Formula; Symmetry; Method; Result
monoclinic Zr₃Sn₂Se₈; C2/m; r²SCAN with spin–orbit coupling; "hole-band spin splitting 0.00 meV; valence-band spin-splitting coefficient α 0.00 eV Å; spin splitting of the conduction band 0.00 meV; k-linear conduction-band spin-splitting coefficient 0.00 eV Å"
triclinic C₇H₇Cl₅Ru; P-1; r²SCAN with spin–orbit coupling; "hole-band spin splitting 0.00 meV; valence-band spin-splitting coefficient α 0.00 eV Å; spin splitting of the conduction band 0.00 meV; k-linear conduction-band spin-splitting coefficient 0.00 eV Å"
Cs3PaCl8; I-42m; r²SCAN with spin–orbit coupling; "hole-band spin splitting 40 meV; valence-band spin-splitting coefficient α 0.14 eV Å; spin splitting of the conduction band 13 meV"
C7H5N5; P21/m; r²SCAN with spin–orbit coupling; "hole-band spin splitting 0.00 meV; valence-band spin-splitting coefficient α 0.00 eV Å; spin splitting of the conduction band 0.00 meV; k-linear conduction-band spin-splitting coefficient 0.00 eV Å"
tetragonal AgAl₅Se₈; P-42m; r²SCAN with spin–orbit coupling; "hole-band spin splitting 0.00 meV; spin splitting of the conduction band 0.00 meV"
orthorhombic KLiI₂; Cmcm; r²SCAN with spin–orbit coupling; "hole-band spin splitting 0.00 meV; valence-band spin-splitting coefficient α 0.00 eV Å; spin splitting of the conduction band 0.00 meV; k-linear conduction-band spin-splitting coefficient 0.00 eV Å"
orthorhombic Cs₂PdI₃Br; Amm2; r²SCAN with spin–orbit coupling; "hole-band spin splitting 0.00 meV; valence-band spin-splitting coefficient α 0.11 eV Å; spin splitting of the conduction band 0.00 meV"
C2H5N11O2; P-1; r²SCAN with spin–orbit coupling; "hole-band spin splitting 0.00 meV; valence-band spin-splitting coefficient α 0.00 eV Å; spin splitting of the conduction band 0.00 meV; k-linear conduction-band spin-splitting coefficient 0.00 eV Å"
CaY2O4; Pnma; r²SCAN with spin–orbit coupling; "hole-band spin splitting 0.00 meV; valence-band spin-splitting coefficient α 0.00 eV Å; spin splitting of the conduction band 0.00 meV; k-linear conduction-band spin-splitting coefficient 0.00 eV Å"
hexagonal K₃Bi; P6₃cm; r²SCAN with spin–orbit coupling; "hole-band spin splitting 0.00 meV; spin splitting of the conduction band 0.00 meV"
Nb2Te4O13; P-1; r²SCAN with spin–orbit coupling; "hole-band spin splitting 0.00 meV; valence-band spin-splitting coefficient α 0.00 eV Å; spin splitting of the conduction band 0.00 meV; k-linear conduction-band spin-splitting coefficient 0.00 eV Å"
monoclinic BaPbHgO₂I₂; Cm; r²SCAN with spin–orbit coupling; "hole-band spin splitting 150 meV; valence-band spin-splitting coefficient α 0.82 eV Å; spin splitting of the conduction band 630 meV"